α-cristobalite SiO2(101) with 4.9 single silanols per nm², C atom (in C5MoO5; bonded to O and Mo; C-O 1.15 Å, C-Mo 1.96 Å) of the adsorbed product of the step Mo(CO)6 → Mo(CO)5* + CO, coverage 0.61 per nm² | r2SCAN ΔSCF on r2SCAN+rVV10 geometries (remark: not checked against measurements; the product may have lower forms) | core-level C 1s binding-energy shift (relative to C bonded to O and Mo in gaseous hexacarbonylmolybdenum): -1.60 eV | initial-state part of the C 1s shift (relative to C bonded to O and Mo in gaseous hexacarbonylmolybdenum): -0.96 eV | final-state (screening) part of the C 1s shift (relative to C bonded to O and Mo in gaseous hexacarbonylmolybdenum): -0.64 eV
N2O on TiN(111) terminated by a complete O layer in the following N positions, with H on one third of the O, associative (non-dissociative) adsorption at 1.08 nm⁻² | vdW-DF2 (remark: not checked against measurements; an idealized termination; at best metastable, as a reacted form is lower in r2SCAN+rVV10) | adsorption energy, defined as E(adsorbate/surface) − E(surface) − E(free adsorbate): -0.36 eV
SrF2(111) facet, surface area of 1.29 nm² per cell | HSE06-D3(BJ)//r2SCAN+rVV10 | E_VBM − E_vac of the slab: -9.22 eV | slab EC relative to the vacuum level: -0.90 eV
amorphous MoO3 with 4.1 × 10¹⁴ OH/cm² (model of Mo native oxide), aniline adsorbed, A = 1.46 nm² per cell | rev-vdW-DF2//r2SCAN+rVV10 (remark: not checked against measurements; an electron probably moves on adsorption; one patch of a glass that a learned potential made; the adsorbed molecule is an ion) | molecular ΔE_ads (negative for binding): -0.85 eV
diamond cubic silicon, nearest-neighbor Co_i–C_Si pair, charge state 0, total spin 1/2, approximate point group C2v | r2SCAN on HSE06 geometries | sum of C atomic spin populations: -0.03 electrons | sum of Co atomic spin populations: 1.00 electrons | sum of Si atomic spin populations: 0.03 electrons
α-Al2O3(0001) slab with a fluorinated surface holding 15.3 F per nm², reaction AlCl2* + F* → Al vacancy + AlFCl2(g) at a top Al atom (originally bonded to 3 O and 3 F), surface area of 1.37 nm² per cell | HSE06-D3(BJ)//r2SCAN+rVV10 (remark: not checked against measurements; a state may be metastable) | desorption energy of the volatile etch product: 2.85 eV
reaction of SiH3I with SiH4 to form Si2H6 and HI in the gas phase | ωB97X-D3(BJ) | activation entropy ΔS‡ at 298 K and 1 bar for the singlet pathway from isolated reactants: -122.1 J/(mol K) | ZPE contribution to ΔH‡ relative to the separated reactants on the singlet surface: 0.2 kJ mol⁻¹
tetragonal-phase (P4mm) PbTiO3(001) with RuO2-terminated SrRuO3(001) top and bottom contacts shorted together, 17 cation planes thick, ending in PbO, cubic perovskite SrRuO3 strained to fit the film, abrupt single-domain model, with Ba in place of all the outermost cations at its top interface, polarized toward the top interface | LDA on r2SCAN+rVV10 geometries (remark: not checked against measurements; carriers spilled into the film in r2SCAN+rVV10, so barriers and fields reflect a pinned band edge, not the interface; a band edge is near the Fermi level in r2SCAN+rVV10, so carriers may spill into the film in the reference capacitor) | top-contact Schottky barrier for electrons minus that of the stoichiometric contact: -0.13 eV
hydrogen transfer from CH3CH2C* to the Sc/Si-terminated ScSi(010) surface (c < a < b axis convention) to give CH3CHC* and H* | r2SCAN+rVV10//rev-vdW-DF2 (remark: the same calculation in rev-vdW-DF2 missed its lab check; the program warned about an electronic state) | forward activation barrier from the adsorbed reactant: 0.70 eV
gas-phase reaction BCl3(PH3) → BCl3 + PH3 | r2SCAN-D4//PBE0-D3(BJ) (remark: this method missed its lab check) | reaction enthalpy for bond cleavage at 298 K: 26.5 kJ mol⁻¹
gas-phase reaction HN(CH3)2 + Si(OH)3(Si(OH)3) → SiH(OH)3 + Si(OH)3(N(CH3)2), second reactant: a molecular model of an oxygen vacancy, which is an Si-Si bond; surface modeled: silica | ωB97X-D3(BJ) | S(products) − S(reactants) at 298 K and 1 bar: 14.1 J/(mol K) | zero-point energy correction to the reaction enthalpy: -5.7 kJ mol⁻¹
monoclinic hafnia (#14), nearest-neighbor H_i–C_O pair, on O bonded to 3 Hf at 2.08 Å on average, magnetization 0 μB per cell at charge +3 and 1 μB per cell at charge +2, not the lowest-energy form at charge +2 | HISS (remark: it has rearranged away from the named sites; one charge is never the lowest (negative U); the host also self-traps holes; such values missed their lab check) | PL FWHM (0 K, hole capture, initial charge +2): 0.53 eV
H-passivated Si0.75Ge0.25(001)-2×1, except at the reaction site, pseudomorphic to Si with −1.0% in-plane strain, reaction Ge2H6(g) → GeH3* + GeH3* (dissociative adsorption) at the two atoms of one dimer (bare Si and bare Si), A = 2.36 nm² per surface cell | RPBE//r2SCAN+rVV10 (remark: not checked against measurements; one random arrangement of the alloy) | precursor-state adsorption energy before reaction (negative = bound): 0.23 eV | energy of reaction, from isolated reactants to product: -1.81 eV
Co on the Ru site at the Σ3 (111)[1-10] symmetric tilt grain boundary of CsCl-type RuAl, boundary loaded with 3.24 solute atoms per nm² | r2SCAN + Landauer transport (remark: this method missed its lab check on pure metals' clean boundaries; the functionals differ widely on the added resistance; what a magnetic solute adds depends strongly on the functional; the functionals differ on the solute's moment; may not be converged) | added area-specific resistance vs. the undoped boundary: 0.070 fΩ m² | AR: 1.58 fΩ m² | mean probability of electron backscattering at the interface: 68.6 % | area-normalised Landauer conductance, G/A: 0.4352 ×10¹⁵ S/m²
a Si dangling bond (backed by two Si and one O) near the interface of Al2O3/SiO2 on Si(001), 0.5 Å into the Si from interface 4, the lower (001) face of Si against SiO2, Fermi level at the VBM of Si, against H2 molecules | HISS (remark: one site in one model; not checked against measurements) | defect formation energy at charge +1, measured from the H-passivated configuration of the site: 0.80 eV | defect formation energy at charge 0, measured from the H-passivated configuration of the site: 1.35 eV | defect formation energy at charge -1, measured from the H-passivated configuration of the site: 3.02 eV
one added water molecule (whole or as two hydroxyls) in amorphous In-Zn oxide (In:Zn = 1:1) | HISS (remark: a learned potential made the glass; not checked against measurements, and a related check on crystals missed) | standard deviation over sites beside voids of the energy as two hydroxyls less that as the whole molecule: 0.56 eV
layered hexagonal Al0.75Sc0.25N doped with 12.5 cat% B, held flat, unstressed, disorder represented by a single Al30Sc12B6N48 quasirandom cell | HSE06 on r2SCAN+rVV10 geometries (remark: not checked against measurements) | ΔE_VBM with respect to the wurtzite phase (aligned at anion sites): 0.30 eV | CBM offset from the wurtzite phase with alignment at the anions: -0.09 eV
gas-phase oxidative addition Rh(C2H4)Cp + CH4 → RhH(C2H4)(CH3)Cp | ωB97X-D3(BJ) | activation entropy ΔS‡ at 298 K and 1 bar for the singlet pathway from isolated reactants: -144.2 J/(mol K) | ZPE contribution to ΔH‡ relative to the separated reactants on the singlet surface: 2.7 kJ mol⁻¹
gas-phase reaction Mn(thd)2 → Mn(thd) + thd, thd: 2,2,6,6-tetramethyl-3,5-heptanedionato | a collision-limit estimate on ωB97M(2)//PBE0-D3(BJ) (remark: not checked against measurements) | log10(k∞,max/s⁻¹) at 200 °C: -28.0 | log10(k∞,max/s⁻¹) at 300 °C: -19.3 | log10(k∞,max/s⁻¹) at 400 °C: -13.2
gaseous Sn(nBu)Cl3⁻, doublet, anion of: butyltrichlorotin | ωB97X-D3(BJ) | energy of zero-point vibrations: 3.407 eV
corundum-type gallium(III) oxide, Zn_Ga, defects of charge -1, no scattering by free electrons or holes, mean over crystal directions | r2SCAN + T-matrix and Boltzmann transport (remark: this method missed its lab check on dopants that give free carriers; the defect's scattering is probably a little low) | κ_lat(300 K) at a defect concentration of 1×10¹⁷ cm⁻³: 16.3 W/mK | lattice thermal conductivity (LTC) with 1 × 10^18 defects/cm^3 at T = 300 K: 16.3 W/mK | lattice thermal conductivity (LTC) with 1 × 10^19 defects/cm^3 at T = 300 K: 16.3 W/mK | 300 K lattice thermal conductivity at a defect density of 1E20 cm-3: 15.9 W/mK | lattice thermal conductivity (LTC) with 1 × 10^21 defects/cm^3 at T = 300 K: 13.4 W/mK
electron-induced loss of a singly charged fluorine cation from gas-phase SF2Cl leaving neutral SFCl and 2 free electrons | r2SCAN-D4//ωB97X-D3(BJ) (remark: not checked against measurements) | thermochemical threshold Eth(0 K): 20.06 eV
the reaction MoO(NH3)Cl3* → MoO(HCl)(NH2)Cl2* on Mo/N-terminated β-Mo2N(001) | harmonic transition-state theory on RPBE//rev-vdW-DF2 | log10 of the forward rate coefficient in s⁻¹ at 200 °C: -0.7 | log10 of the forward rate coefficient in s⁻¹ at 300 °C: 1.6 | log10 of the forward rate coefficient in s⁻¹ at 400 °C: 3.1 | log10 of the reverse rate constant in s⁻¹ at 300 °C: 9.6
m-phase ZrO2 (P21/c) containing lanthanum at 6.25% and niobium at 6.25% of all cations, film constrained in plane to the (001) net of the polar phase, biaxially strained by 0%, own lowest-energy orientation, alloy modeled by one Zr28La2Nb2O64 SQS | r2SCAN (remark: not checked against measurements) | average clamped static dielectric constant: 22.4 | zero-frequency out-of-plane permittivity, strain-clamped, with the long axis along the film normal and an in-plane twofold axis: 18.1 | ⟨ε∞⟩: 4.96 | minimum principal value of the static relative permittivity tensor at fixed strain: 17.8 | intermediate principal static dielectric constant at constant strain: 24.3 | highest principal component of the static clamped-strain permittivity: 25.1